Task: estimate the vdW-DF-cx result for Sc3Se4 (space group #160).
Answer: magnetic moment 0.00 μB/atom

Task: estimate the r2SCAN+rVV10 result for GdPdSi3 (space group #10).
Answer: magnetic moment 0.00 μB/atom

Task: estimate the HSE result for Zn2HfO4 (space group #12).
Answer: magnetic moment 0.00 μB/atom

Task: estimate the r2SCAN+rVV10 result for CaIn2Bi (space group #123).
Answer: magnetic moment 0.00 μB/atom